DFT results

Ag2MgSnS4 (silver magnesium tin sulfide) [#111] by r2SCAN + spin-orbit coupling (remark: The undoped crystal's own electrons and holes change the coefficient by 10 μV/K or more up to 10¹⁹ per cm³ at 900 K, and the second set's often at heavier doping and lower temperature too. Those values hang on the gap, and on giving electrons and holes the same relaxation time. r2SCAN usually makes a gap too narrow. HSE06 gives these bands a gap of 1.58 eV) → undoped conductivity over relaxation time (600 K) 0.00081 ×10¹⁸ per Ω m s, undoped conductivity over relaxation time (900 K) 0.033 ×10¹⁸ per Ω m s
AgScSnS4 [Imma] by r2SCAN + spin-orbit coupling (remark: The undoped crystal's own electrons and holes change the coefficient by 10 μV/K or more up to 10¹⁹ per cm³ at 600 K and up to 10²⁰ at 900 K, and the second set's often at heavier doping and lower temperature too. Those values, of which some even have their sign reversed, hang on the gap, and on giving electrons and holes the same relaxation time. r2SCAN usually makes a gap too narrow. HSE06 gives these bands a gap of 0.92 eV) → undoped conductivity over relaxation time (c, 300 K) 0.0014 ×10¹⁸ per Ω m s, undoped conductivity over relaxation time (c, 600 K) 0.14 ×10¹⁸ per Ω m s, undoped conductivity over relaxation time (c, 900 K) 0.79 ×10¹⁸ per Ω m s
Sr3SnSe4 [P4/mmm] by r2SCAN + spin-orbit coupling (remark: The undoped crystal's own electrons and holes change the coefficient by 10 μV/K or more up to 10¹⁸ per cm³ at 900 K, and the second set's often at heavier doping and lower temperature too. Those values hang on the gap, and on giving electrons and holes the same relaxation time. r2SCAN usually makes a gap too narrow. HSE06 gives these bands a gap of 0.96 eV) → undoped conductivity over relaxation time (600 K) 0.0075 ×10¹⁸ per Ω m s, undoped conductivity over relaxation time (900 K) 0.13 ×10¹⁸ per Ω m s
BBiS4Sn [#4] by HSE06 + spin-orbit coupling → undoped conductivity over relaxation time (900 K) 0.00012 ×10¹⁸ per Ω m s